{"compound": "CrN2", "space_group": "P-6m2, #187", "system": "at 300 K", "method": "r²SCAN", "a-axis phonon thermal conductivity κ_ph [W m-1 K-1]": 180, "lattice thermal conductivity κ_l in the b direction [W m-1 K-1]": 180, "lattice part of the thermal conductivity along c [W m-1 K-1]": 240}
{"compound": "Ti3GeN2", "space_group": "P6_3/mmc, #194", "method": "r²SCAN", "energy of the highest-frequency phonon mode [meV]": 72}
{"compound": "TiCoPtZn", "space_group": "F-43m, #216", "method": "GGA-PBEsol", "Drude plasma frequency for carriers of each spin separately [eV]": 2.1, "single-spin density of states at the Fermi energy [per eV per atom]": 0.19, "EPC constant λ (each spin)": 0.26, "transport electron-phonon coupling constant for each spin channel": 0.30}
{"compound": "CaV2(PO4)3", "space_group": "C2, #5", "method": "r2SCAN+U", "one-dimensional rms displacement of Ca atoms at 298 K [angstrom]": 0.104, "one-dimensional rms displacement of V atoms at 298 K [angstrom]": 0.068, "one-dimensional rms displacement of P atoms at 298 K [angstrom]": 0.065, "one-dimensional rms displacement of O atoms at 298 K [angstrom]": 0.102}
{"compound": "ordered Hg0.5Cd0.5S", "space_group": "P-4m2, #115", "method": "r2SCAN+rVV10", "atomic volume [Å^3/atom]": 25.3}
{"compound": "Na4B2O5", "space_group": "C2/c, #15", "system": "conduction-band electrons", "method": "r2SCAN + spin-orbit coupling", "Seebeck coefficient (1e+18 cm⁻³ doping, 900 K) [uV/K]": -556, "Seebeck coefficient (1e+19 cm⁻³ doping, 900 K) [uV/K]": -359, "Seebeck coefficient (1e+20 cm⁻³ doping, 900 K) [uV/K]": -173}
{"compound": "Ag2CdSnSe3S", "space_group": "Cm, #8", "system": "conduction-band electrons", "method": "r2SCAN + spin-orbit coupling", "remark": "The undoped crystal's own electrons and holes change the coefficient by 10 μV/K or more up to 10¹⁸ per cm³ at 600 K and up to 10¹⁹ at 900 K, and the second set's often at heavier doping and lower temperature too. Those values hang on the gap, and on giving electrons and holes the same relaxation time. r2SCAN usually makes a gap too narrow. HSE06 gives these bands a gap of 0.81 eV", "maximum S²σ/τ at 900 K for abs(S) ≥ 100 μV/K [×10¹⁰ W/(m K² s)]": 5.3}
{"compound": "Cd3BeTe4", "space_group": "P-43m, #215", "method": "r2SCAN and r2SCAN+rVV10", "remark": "signs depend on the cell's orientation", "Pockels tensor component r41 [pm/V]": -3.91}